Computed values

amorphous SiO2 with 4.1 OH per nm², etch step (*O)2SiF2 + HCl(g) + H2O(g) → (*O)SiClF2 + *OH + H2O(g) (HCl breaking the Si-O back bond, with H2O as the proton's relay; once the site has reacted with 1 HF), at a site where one Si atom starts bonded to F at 1.57, F at 1.58, O at 1.59, O at 1.61 Å, 1.45 nm² cell by RPBE//r2SCAN+rVV10 (remark: not checked against measurements; one patch of a glass that a learned potential made; one site of one small amorphous model; the surface is metastable, as it has a lower form) -> E_coads of both molecules before reaction (negative if bound) -0.41 eV, E_rxn, isolated reactants to isolated products 0.07 eV, energy of reaction at the most favorable site found, from isolated reactants to desorbed products 0.01 eV, reaction energy before product desorption, relative to the separated reactants 0.01 eV, E_des of the gaseous product 0.06 eV
Si(111) with one H bonded to every outermost Si atom, etch step (*Si)3SiH + H2O(g) + H2O(g) → (*Si)2SiH(OH) + *SiH + H2O(g) (H2O breaking the Si-Si back bond, with a second H2O as the proton's relay), 1.15 nm² surface cell by ωB97M-V//r2SCAN+rVV10 (remark: not checked against measurements) -> E_coads of both molecules before reaction (negative if bound) -0.48 eV, E_rxn, isolated reactants to isolated products 0.06 eV, reaction energy before product desorption, relative to the separated reactants -0.30 eV, E_des of the gaseous product 0.36 eV
amorphous Si3N4 with 4.3 F and 4.3 NH per nm², etch step (*N)SiF3 + HF(g) + NH3(g) → *NH + NH3(g) + SiF4(g) (HF breaking the last Si-N back bond, with NH3 as the proton's relay; once the site has reacted with 2 HF), at the Si that starts bonded to F at 1.57, F at 1.58, F at 1.58 and N at 1.67 Å, whose 1.67 Å bond breaks, 1.16 nm² cell by r2SCAN+rVV10 (remark: not checked against measurements; one patch of a glass that a learned potential made; one site of one small amorphous model; the surface is metastable, as it has a lower form) -> E_coads (both molecules before reaction, negative when bound) -1.39 eV